DFT (LDA) gives Ti2MoZr6N3 (C2/m) (remark: doubtful: it includes the strain energy of another functional's geometry) a MoZr$_{2}$N–TiZr$_{2}$N mixing energy (Immm endmembers as reference) of -15.84 meV/atom.